1. isolated Sn adatom on the clean (001) surface of tetragonal β-Mo2N-type W2N: r2SCAN+rVV10 (remark: this method missed its lab check on barriers; the slab's magnetism may be an artefact; the surface is metastable, as it has a lower form) lowest-barrier direction's hop activation energy 1.314 eV
2. cubic wolfram (space group Im-3m), tantalum atoms randomly occupying tungsten lattice sites, c = 6.0/100 per lattice site: DFT-PBEsol shortest Ta–Ta distance 2.75 Å, shortest Ta–W distance 2.71 Å, shortest W–W distance 2.69 Å
3. m-hafnium dioxide, nickel interstitial, net magnetization 1 μB (q = +3), 0 μB (q = +2): DFT-r2SCAN (remark: such values missed their lab check) energy of the effective phonon mode at charge +3, 1D configuration coordinate for the +3/+2 transition 23 meV, ΔE_rel at q = +2, initial geometry q = +3 0.95 eV, HR factor, q = +2, starting at the q = +3 geometry 25, energy of the effective phonon mode at charge +2, 1D configuration coordinate for the +3/+2 transition 30 meV, luminescence band width at 0 K for capture of an electron by the defect with charge +3 0.50 eV
4. initially clean amorphous Al2O3 after adsorption of 9.9 HBr/nm², reaction HBr(g) → HBr(surface, split or whole), surface area of 1.11 nm² per cell: r2SCAN+rVV10 (remark: not checked against measurements; a rebuilt layer, which a real surface needn't reach; one patch of a glass that a learned potential made) mean ΔE_rxn from zero up to this coverage -1.17 eV, mean energy change of the reaction on going from 7.2 nm⁻² to this coverage -0.67 eV